Simulation summary

Calculations on a crystalline Ag3W/Al2O3 stack, with 2 interfacial O atoms per nm² with DFT-r2SCAN (remark: a learned potential made the glass; this method failed its lab check) yield an effective work function (EWF) of 4.677 eV. With DFT-r2SCAN, we obtain for W3Pt on amorphous SiO2 (remark: a learned potential made the glass) an effective work function (EWF) of 4.302 eV, a vacuum work function of the electrode cleaved from the insulator of 4.493 eV and an unrelaxed work of adhesion of 1.222 J m-2. Calculations on the MgS/ZnxCd1−xS (x = 0.4375) interface on ZnSe(001) with HSE06 + spin-orbit coupling yield a conduction-band offset (Zn0.4375Cd0.5625S minus MgS) of -1.114 eV, a valence-band offset (MgS minus Zn0.4375Cd0.5625S) of -0.911 eV, a calculated band gap Eg of MgS of 4.539 eV and a calculated band gap Eg of Zn0.4375Cd0.5625S of 2.514 eV. Calculations on P-3m1 BaMg2Sb2(0001)/R-3m YOF(0001) with r²SCAN+rVV10 with HSE06 band edges yield a valence-band offset (BaMg2Sb2 minus YOF) of 4.30 eV and a conduction-band offset (BaMg2Sb2 minus YOF) of -1.20 eV.